orthorhombic BiBa<sub>4</sub>SbO<sub>8</sub> [Cmmm, No. 65] by r²SCAN + SOC => valence-band spin splitting 0.00 meV, linear spin-splitting coefficient for holes 0.00 eV Å, SOC-induced conduction-band spin splitting 0.00 meV, CB spin-splitting coefficient α 0.00 eV Å
alpha-BiSeO<sub>3</sub>Cl by r²SCAN + SOC => valence-band spin splitting 0.00 meV, SOC-induced conduction-band spin splitting 120 meV